DFT results

The complex formed by a Si dopant on an Al site and a Sc dopant on an Al site in wurtzite AlN (charge 0, spin 1/2, about C1 symmetry, nucleus: Al with 4 N at 1.90 to 1.94 Å, 2.94 Å from the atom with the most spin) was studied in PBEsol on HSE06 geometries, where its ²⁷Al quadrupolar coupling constant equals -2.79 MHz and its spin-up minus spin-down electron count in the atom's Voronoi cell equals 0.130 electrons.
Within DD-PBE0 on HSE06 geometries, interstitial Ta in α-Al2O3 (R-3c) (charge +2, spin 1/2, about Ci symmetry, nucleus: Al with 6 O at 1.80 to 2.00 Å, 2.91 Å from the atom with the most spin, mean of 2 alike) (remark: this charge is never the stable one; the sign means little, as η is near 1) is found to have a ²⁷Al quadrupolar coupling constant of 3.26 MHz.